First-principles data

According to r2SCAN, Zr9Ir7In14 in Fm-3m has an elastic tensor component C11 of 190 GPa, an elastic tensor component C12 of 79.3 GPa and an elastic tensor component C44 of 50.8 GPa. According to r2SCAN, FePt6Zn5 in Immm has an elastic tensor component C11 of 279 GPa, an elastic tensor component C12 of 169 GPa, an elastic tensor component C13 of 157 GPa, an elastic tensor component C22 of 243 GPa, an elastic tensor component C23 of 174 GPa and an elastic tensor component C33 of 282 GPa. At the r2SCAN+rVV10 level, Ag3TaSe3S in R3m shows an elastic tensor component C11 of 35.7 GPa, an elastic tensor component C12 of 15.2 GPa, an elastic tensor component C13 of 20.7 GPa, an elastic tensor component C33 of 35.1 GPa, an elastic tensor component C44 of 15.4 GPa and an elastic tensor component C14 of 6.6 GPa. According to r2SCAN, Sr2Zn3InSn4 in P-4m2 has an elastic tensor component C11 of 61.4 GPa, an elastic tensor component C12 of 58.1 GPa, an elastic tensor component C13 of 27.9 GPa, an elastic tensor component C33 of 99.1 GPa, an elastic tensor component C44 of 29.3 GPa and an elastic tensor component C66 of 17.8 GPa. At the r2SCAN+rVV10 level, KCu2TaSe4 in Ama2 shows an elastic tensor component C11 of 47.4 GPa, an elastic tensor component C12 of 14.9 GPa, an elastic tensor component C13 of 12.5 GPa, an elastic tensor component C22 of 40.0 GPa, an elastic tensor component C23 of 16.0 GPa and an elastic tensor component C33 of 77.2 GPa. According to r2SCAN+rVV10, Cs6Ho21S34Cl in C2/m has an elastic tensor component C44 of 36.3 GPa, an elastic tensor component C55 of 27.4 GPa, an elastic tensor component C66 of 25.3 GPa, an elastic tensor component C15 of 5.0 GPa, an elastic tensor component C25 of -3.0 GPa and an elastic tensor component C35 of -0.8 GPa. According to r2SCAN, La4Ag2InGa in R-3m has an elastic tensor component C11 of 71.7 GPa, an elastic tensor component C12 of 50.1 GPa, an elastic tensor component C13 of 34.8 GPa, an elastic tensor component C33 of 86.7 GPa, an elastic tensor component C44 of 15.2 GPa and an elastic tensor component C14 of -2.4 GPa. At the r2SCAN level, SrAl2Si2O8 in C2/c shows an elastic tensor component C46 of 7.2 GPa.